Computed values

Na2PdS2 in Cmc21 / r²SCAN+rVV10 / mass per unit volume 3.67 g cm⁻³ / decomposition energy (negative if stable) -21 meV/atom / atomisation energy per atom 3.56 eV per atom
NaOSbSr₂ in P4/mmm / DFT (r2SCAN) / mass per unit volume 4.53 g cm⁻³ / decomposition energy (negative if stable) 17 meV/atom / atomisation energy per atom 3.80 eV per atom
CrF₆Ga₂Li in Fm3̄m / r²SCAN+U / mass per unit volume 4.11 g cm⁻³ / decomposition energy (negative if stable) 168 meV/atom
B₂MoY in Pnma / DFT (r2SCAN) / mass per unit volume 6.49 g cm⁻³ / decomposition energy (negative if stable) 68 meV/atom / atomisation energy per atom 6.01 eV per atom / Fermi-level density of states 0.47 per eV per atom
MAX-phase chromium aluminum carbide / DFT (r2SCAN) / mass per unit volume 5.27 g cm⁻³ / atomisation energy per atom 4.68 eV per atom / Fermi-level density of states 0.435 per eV per atom [observed: density 5.17 g/cm³ (polycrystal, dense hot-pressed sample)]
Ca₅Sb₂Sn in I4/mcm / r²SCAN+rVV10 / mass per unit volume 3.91 g cm⁻³ / decomposition energy (negative if stable) 25 meV/atom / atomisation energy per atom 3.55 eV per atom / Fermi-level density of states 0.21 per eV per atom
Os₂Pt in R3̄m / DFT (r2SCAN) / mass per unit volume 22.07 g cm⁻³ / decomposition energy (negative if stable) 9 meV/atom / atomisation energy per atom 7.30 eV per atom / Fermi-level density of states 0.91 per eV per atom
monoclinic aluminum niobate / DFT (r2SCAN) / mass per unit volume 4.31 g cm⁻³ / decomposition energy (negative if stable) 51 meV/atom / atomisation energy per atom 6.60 eV per atom
H₄Li₄Rh in I4/m / DFT-PBEsol / mass per unit volume 2.86 g cm⁻³ / Fermi-level density of states 0.14 per eV per atom [observed: density 2.707 g/cm³ (tetragonal, single crystal, single-crystal X-ray diffraction)]
barium perrhenate in I4/m / DFT (r2SCAN) / mass per unit volume 4.14 g cm⁻³ / decomposition energy (negative if stable) 13 meV/atom / atomisation energy per atom 5.81 eV per atom [observed: BaRe2O8 (phase not stated): density 5.91 g/cm³]
fluorite-type scandium dihydride in Fm3̄m / DFT (r2SCAN) / mass per unit volume 2.89 g cm⁻³ / decomposition energy (negative if stable) -33 meV/atom / Fermi-level density of states 0.22 per eV per atom [observed: density 2.851 g/cm³ (X-ray)]
MgPt₈Sc₃Zr₄ in Pm3̄m / DFT-PBEsol / mass per unit volume 12.26 g cm⁻³ / Fermi-level density of states 0.75 per eV per atom